Calculated properties

Compound	Space group	Case	Theory	Remark	Result
cubic FeS2 (100) grown on tetragonal AlInP2 (001) [zincblende (100)]	-	-	r²SCAN+rVV10 with HSE06 band edges	this method missed its lab check	valence-band offset (film minus the substrate) -0.97 eV; conduction-band offset (film minus the substrate) -0.92 eV
HgPtO2	R-3m, No. 166	-	r²SCAN	-	V_zz(Hg) 15.8 ×10²¹ V/m²; asymmetry parameter η of the Hg EFG tensor 0.00; Hg quadrupolar coupling magnitude 148 MHz; highest zero-field quadrupole resonance frequency of the Hg nuclei 74.0 MHz
BaAuScSe3	P2_1/m, No. 11	gold-197 Mössbauer spectra	r²SCAN+rVV10	-	electric quadrupole splitting at the gold nucleus 1.35 mm/s; V_zz(Au) 12.7 ×10²¹ V/m²; asymmetry parameter η of the Au EFG tensor 0.17
BaEuAg2Te2F2	P4mm, No. 99	-	r²SCAN with spin–orbit coupling	-	m_L(Eu) with spins along the c direction -0.009 μ_B; μ_orb of Eu (spins ∥ a) -0.011 μ_B